Computed values

tetragonal Cu₃In (I4/mmm, no. 139)
functional: r2SCAN+rVV10
E_form: 0.0 eV/atom

epsilon-Bi2O3 (Pccn)
functional: r2SCAN+rVV10
E_form: -1.3 eV/atom
lab value: Bi2O3 (P21/c): formation enthalpy = -577 kJ/mol, or -1.196 eV/atom (298 K)

trigonal NaLiTe₆ (P3m1, no. 156)
functional: r2SCAN+rVV10
E_form: -0.4 eV/atom

Li4YMgP3 (R3m)
functional: r2SCAN+rVV10
E_form: -1.1 eV/atom

La3AlO (Pm-3m)
functional: r2SCAN+rVV10
E_form: -1.5 eV/atom

tetragonal Sr₃V₂WO₉ (P4/mmm, no. 123)
functional: r²SCAN
E_form: -2.9 eV/atom

monoclinic Li₄GeC₄ (P2₁/m, no. 11)
functional: GGA-PBEsol
E_form: -0.1 eV/atom

tetragonal Cs₂HgSnTe₄ (I4̄2m, no. 121)
functional: r²SCAN
E_form: -0.7 eV/atom

orthorhombic Rb₂NiAs₂ (Cmcm, no. 63)
functional: r2SCAN+rVV10
E_form: -0.5 eV/atom

orthorhombic La₂AcRhO₇ (Cmcm, no. 63)
functional: r²SCAN
E_form: -2.8 eV/atom

hexagonal Pt₂Ag₂B (P6₃/mmc, no. 194)
functional: r²SCAN
E_form: -0.1 eV/atom

Li2O (Pnma)
functional: r²SCAN
E_form: -1.9 eV/atom
lab value: Li2O (Fm-3m): formation enthalpy = -143.1 kcal/mol (298.15 K)

monoclinic SnSiTe₂ (Cm, no. 8)
functional: r²SCAN
E_form: 0.0 eV/atom

tetragonal ZnAl₂SnSb₄ (I4̄2m, no. 121)
functional: r²SCAN
E_form: -0.2 eV/atom

monoclinic La₂Ti₄O₁₁ (P2₁, no. 4)
functional: r²SCAN
E_form: -3.4 eV/atom

monoclinic Rb₂Hf₃O₆(O₂) (C2/m, no. 12)
functional: HSE
E_form: -2.8 eV/atom

Sb2Se (P-3m1)
functional: r2SCAN+rVV10
E_form: -0.1 eV/atom

full-Heusler Li₂TlBi
functional: r2SCAN+rVV10
E_form: -0.4 eV/atom

trigonal CoNiPt (P3₁12, no. 151)
functional: r²SCAN
E_form: -0.1 eV/atom

orthorhombic MgHgAs₄ (F222, no. 22)
functional: r²SCAN
E_form: -0.2 eV/atom

monoclinic TiV₆O₈F₆ (C2/m, no. 12)
functional: r²SCAN
E_form: -3.0 eV/atom

MnAl2O4 (P4122)
functional: r2SCAN+U
E_form: -3.0 eV/atom
lab value: MnAl2O4 (Fd-3m): formation enthalpy = -2104.6 kJ/mol (298 K)

Ca2Y6BiSe7 (Fm-3m)
functional: r²SCAN
E_form: -2.0 eV/atom

monoclinic CaV₂O₆ (C2/c, no. 15)
functional: r2SCAN+U
E_form: -2.7 eV/atom
lab value: CaV2O6 (C2/m): formation enthalpy = -2329.3 kJ/mol (single crystal, 298 K)

monoclinic Y₃NTe₃ (P2₁/c, no. 14)
functional: r2SCAN+rVV10
E_form: -1.8 eV/atom

cubic Mg₃Al₂Si₃O₁₂ (Ia3̄d, no. 230)
functional: r²SCAN
E_form: -3.1 eV/atom
lab value: formation enthalpy = -6286.5 kJ/mol (pyrope, 298 K)

orthorhombic Cs₂MgHg₂Te₄ (I222, no. 23)
functional: r2SCAN+rVV10
E_form: -0.8 eV/atom

tetragonal TiVO₄ (I4₁md, no. 109)
functional: r2SCAN+U
E_form: -2.9 eV/atom

CsCuPSe3 (P21/c)
functional: r²SCAN
E_form: -0.6 eV/atom

HfNb2B2N2 (R-3m)
functional: rev-vdW-DF2
E_form: -1.2 eV/atom

rhombohedral LiTi₆C₅O₂ (R3m, no. 160)
functional: r²SCAN
E_form: -1.5 eV/atom

monoclinic HfV₃O₈ (Pc, no. 7)
functional: r2SCAN+U
E_form: -2.8 eV/atom